RPBE + transition-state theory with a kT/h prefactor gives a dangling bond on a Si atom with two Si-Ge bonds and one Si-O bond near the interface of a HfO2/SiO2 gate stack on Si0.75Ge0.25(001) pseudomorphically strained to Si (0.4 Å into the Si0.75Ge0.25 from interface 4, the lower (001) face of Si0.75Ge0.25 against SiO2, total charge 0, reaction: Si• + H2 → Si-H + H) (remark: one path at one site in one model; the released atom ends up bonded, not free; the same calculation in HSE06 missed its lab check) a log10 of the zero-point-corrected forward rate per second (at 125 °C) of 1.6 and a log10 of the zero-point-corrected forward rate per second (at 400 °C) of 6.4.
r2SCAN + transition-state theory with a kT/h prefactor predicts that an ordinary carbon-carbon bond near the boundary between SiO2 and the polar faces of the 4H polytype of SiC (model 4) (1.1 Å into the 4H-SiC from interface 1, the Si face, (0001), of 4H-SiC against SiO2, total charge 0, reaction: C-C + H2 → C-H + H-C) (remark: one path at one site in one model; not checked against measurements) has a log10 of the zero-point-corrected forward rate per second (at 125 °C) of -29.1, a log10 of the zero-point-corrected forward rate per second (at 400 °C) of -11.7, a log10 of the zero-point-corrected reverse rate per second (at 125 °C) of -28.9 and a log10 of the zero-point-corrected reverse rate per second (at 400 °C) of -11.6.